DFT results

ordered K0.5Na0.5O in P63/mmc | B3LYP | calculated min. direct gap 3.79 eV | density 2.48 g cm⁻³
TlInO2 in R-3m | HSE | calculated min. direct gap 2.08 eV | calculated E_g^SOC 1.20 eV
FeMoO3 in R-3 | r²SCANh | calculated min. direct gap 1.39 eV | calculated E_g^SOC 1.30 eV | density 6.19 g cm⁻³
Cs2LiBi in P63/mmc | HSE06+D3 | calculated min. direct gap 1.01 eV | density 4.96 g cm⁻³ | decomposition energy (negative if stable) 92 meV atom⁻¹
ordered PbSb0.25P0.75 in P-3 | HSE | calculated min. direct gap 0.93 eV
CsK2P in P-3m1 | HSE | calculated min. direct gap 1.04 eV
RbUSbO6 in P41 | HSE | calculated min. direct gap 3.56 eV
BaCu2SnTe2Se2 in P3121 | HSE | calculated min. direct gap 1.18 eV
SiHBr in P21/m | HSE | calculated min. direct gap 3.15 eV
Li2GeSe3 in Amm2 | r²SCAN | calculated min. direct gap 1.01 eV | calculated E_g^SOC 0.94 eV
Ga4GeTe4 in Cc | r²SCANh | calculated min. direct gap 1.58 eV | density 5.42 g cm⁻³
AlBAs2 in I-42d | HSE | calculated min. direct gap 1.43 eV | calculated E_g^SOC 1.34 eV | density 4.37 g cm⁻³ | decomposition energy (negative if stable) 150 meV atom⁻¹
Ba2CuNSe in P4/mmm | HSE | calculated min. direct gap 0.81 eV | density 5.89 g cm⁻³ | decomposition energy (negative if stable) 115 meV atom⁻¹
Li2GeS3 in Imm2 | HSE | calculated min. direct gap 2.40 eV | calculated E_g^SOC 2.36 eV
BeWSiO6 in P312 | r²SCAN | calculated min. direct gap 3.11 eV
PbSnSe4 in P4122 | HSE | calculated min. direct gap 0.44 eV
Zn3Ga4N6 in Pnnm | HSE | calculated min. direct gap 1.72 eV
K4Zn7Sn6Sb10 in P-4 | HSE | calculated min. direct gap 0.76 eV | calculated E_g^SOC 0.31 eV | density 5.07 g cm⁻³ | decomposition energy (negative if stable) 35 meV atom⁻¹
Ca2AlTaN4 in I-4 | HSE | calculated min. direct gap 4.44 eV | calculated E_g^SOC 4.27 eV | density 4.96 g cm⁻³ | decomposition energy (negative if stable) 108 meV atom⁻¹
Ag2CdGeTe4 in I-4 | HSE | calculated min. direct gap 0.82 eV
ScAsSe3 in I4/m | r²SCAN+rVV10 | calculated min. direct gap 0.55 eV
Ba2MoO5 in I4cm | r²SCAN | calculated min. direct gap 3.15 eV
SeS in P3221 | vdW-DF-cx | calculated min. direct gap 1.07 eV
AgGaSi2P4 in I-42m | HSE06+D3 | calculated min. direct gap 1.38 eV | density 3.94 g cm⁻³
CsRbAgTaTe4 in P-1 | HSE | calculated min. direct gap 1.89 eV | calculated E_g^SOC 1.79 eV
CsNaSnF6 in Pbcn | HSE | calculated min. direct gap 7.84 eV
In2S3 in R-3m | r²SCAN+rVV10 | calculated min. direct gap 1.39 eV [measured: In2S3 (β, I41/amd): smallest direct gap = 2.0 eV (300 K, optical)]
Ni2(SeO3)Cl2 in Pnma | r²SCAN+U | calculated min. direct gap 3.24 eV
Ga2SeS2 in Imm2 | r²SCANh | calculated min. direct gap 1.90 eV | density 4.10 g cm⁻³ | decomposition energy (negative if stable) 15 meV atom⁻¹
SiS in Cmc21 | r²SCAN+D4 | calculated min. direct gap 0.41 eV
Tl2GeTa2O4(BO4)(AsO4) in P212121 | HSE | calculated min. direct gap 5.21 eV | calculated E_g^SOC 5.08 eV
Ba11Cd6Sb12 in C2/m | HSE | calculated min. direct gap 0.68 eV